1. a-InGaZnO4, Zn atom (bonded to 4 O; to 5 O without the defect; 2.19 Å from the defect) at an O vacancy holding one H (charge -1; as H on metal; the missing O was bonded to 2 In and 2 Zn; nearest metals Zn at 1.6 Å, Zn at 2.2 Å, In at 2.3 Å, In at 2.6 Å and Zn at 3.1 Å): HSE06 on r2SCAN geometries (remark: such values missed their lab check; a learned potential made the glass; it may ionize in a larger cell; metals trap two of the electrons, and in HSE06 such forms are almost never as stable as charge +1; includes a lasting rearrangement of the glass) C_Q(⁶⁷Zn) 19.1 MHz